According to PBEsol, tetragonal BaO2 in I4/mmm ([110] axis strained by +3%, remaining dimensions unchanged) has a uniaxial stress, positive in tension of 3.922 GPa.

According to revPBE, CoNi2Si6 in I4/mmm (+2% axial strain in the [100] direction) (remark: doubtful) has a uniaxial stress, positive in tension of 3.382 GPa.

At the r2SCAN level, ordered Ge2.5Si0.5N4 in R-3m (-3.6% axial strain in the [1-100] direction) shows a uniaxial stress, positive in tension of -18.41 GPa.

At the PBEsol level, stannite Cu2CdSiTe4 ([110] axis strained by +2.4%, remaining dimensions unchanged) (remark: doubtful) shows a uniaxial stress, positive in tension of 2.146 GPa.

At the PBE level, SrPdZnGe2 in I-4m2 (+1.5% axial strain in the [100] direction) shows a uniaxial stress, positive in tension of 1.423 GPa.

At the PBEsol level, orthorhombic perovskite ScAlO3 ([001] axis strained by +3%, remaining dimensions unchanged) shows a uniaxial stress, positive in tension of 11.14 GPa.

At the rev-vdW-DF2 level, PbSi3C3Sn in P3m1 ([11-20] axis strained by +3%, remaining dimensions unchanged) shows a uniaxial stress, positive in tension of 6.766 GPa.

At the PBEsol level, ordered In0.4Ga0.6As in C2 ([100] axis strained by -3.6%, remaining dimensions unchanged) shows a uniaxial stress, positive in tension of -4.200 GPa.

At the PBE level, La4AgHgCu2Sb8 in I-42m (-2% uniaxial strain along [001]) shows a uniaxial stress, positive in tension of -1.209 GPa.

According to PBEsol, ordered Ge1.5Si1.5N4 in P-6 (+3% axial strain in the [1-100] direction) has a uniaxial stress, positive in tension of 7.723 GPa.

At the PBEsol level, ordered Ge0.625Si0.375 in Cm ([100] axis strained by +4.5%, remaining dimensions unchanged) shows a uniaxial stress, positive in tension of 6.660 GPa.

According to PBE+D3(BJ), Bi2Se in P-3m1 (+3.6% axial strain in the [11-20] direction) has a uniaxial stress, positive in tension of 1.223 GPa.

At the rev-vdW-DF2 level, PbSi2C2Sn in P3m1 (-1.2% uniaxial strain along [0001]) shows a uniaxial stress, positive in tension of -1.131 GPa.

According to PBEsol, ordered Ba0.5Sr0.5TaO3 in Amm2 (+2.4% axial strain in the [100] direction) has a uniaxial stress, positive in tension of 6.154 GPa.

According to r2SCAN, O3-NaCoO2 (+1.6% axial strain in the [1-100] direction) has a uniaxial stress, positive in tension of 4.944 GPa.

At the r2SCAN level, YbSi in Cmcm (+1.6% axial strain in the [100] direction) shows a uniaxial stress, positive in tension of 1.447 GPa.

At the PBEsol level, tetragonal rutile SnO2 ([001] axis strained by -3%, remaining dimensions unchanged) shows a uniaxial stress, positive in tension of -13.28 GPa.

According to LDA, ordered Mg0.5Cd0.5Te in P3m1 ([11-20] axis strained by +3%, remaining dimensions unchanged) has a uniaxial stress, positive in tension of 1.739 GPa.

At the LDA level, RbGaCuN2 in P-4m2 (+3% axial strain in the [001] direction) (remark: doubtful) shows a uniaxial stress, positive in tension of 2.306 GPa.

According to PBE, Ba2CaIrO6 in Fm-3m (+0.8% uniaxial strain along [001]) (remark: not the ground state) has a uniaxial stress, positive in tension of 1.442 GPa.

According to PBEsol, Zn5Ga in P-6m2 ([1-100] axis strained by -4.5%, remaining dimensions unchanged) has a uniaxial stress, positive in tension of -7.771 GPa.

At the rev-vdW-DF2 level, ordered W0.25Mo0.75Te2 in Imm2 (+3.6% axial strain in the [001] direction) shows a uniaxial stress, positive in tension of 3.847 GPa.

At the r2SCAN+D4 level, ordered In0.5Ga0.5Sb0.75P0.25 in R3m (+1.5% axial strain in the [11-20] direction) shows a uniaxial stress, positive in tension of 1.030 GPa.

According to PBEsol, CdNi3O4 in Pm-3m (-0.5% axial strain in the [111] direction) has a uniaxial stress, positive in tension of -0.471 GPa.

According to RPBE, Ag3Cu9Sn4 in Pm (+4.5% uniaxial strain along [001], other dimensions held) has a uniaxial stress, positive in tension of 4.124 GPa.

According to LDA, ordered Sn0.25Ge0.75O2 in C2/m (+0.5% axial strain in the [001] direction) (remark: doubtful: the cell may not be fully relaxed) has a uniaxial stress, positive in tension of 0.945 GPa.

According to LDA, ZrSiTe in P4/nmm (-3% axial strain in the [110] direction) has a uniaxial stress, positive in tension of -6.399 GPa.

At the r2SCAN level, Nb4C3Si MAX phase (-3% axial strain in the [0001] direction) shows a uniaxial stress, positive in tension of -8.263 GPa.

At the PBE level, CuAu-ordered GaAs0.5Sb0.5 in P-4m2 (+1.5% axial strain in the [001] direction) (remark: doubtful) shows a uniaxial stress, positive in tension of 0.979 GPa.

According to PBEsol, MgAg2In in Fm-3m ([111] axis strained by -4.5%, remaining dimensions unchanged) has a uniaxial stress, positive in tension of -9.300 GPa.

According to rev-vdW-DF2, ordered GeTe0.5Se0.5 in Pmc21 (-2.4% axial strain in the [100] direction) has a uniaxial stress, positive in tension of -1.041 GPa.

According to r2SCAN, KBiHf2O6 in Pmm2 (+3% axial strain in the [010] direction) has a uniaxial stress, positive in tension of 5.826 GPa.